DFT results

* tantalum pentachloride (TaCl5) (space group C2/m): LDA E_f -1.55 eV per atom; vs observed: formation enthalpy = -859 kJ/mol (monoclinic, 298 K)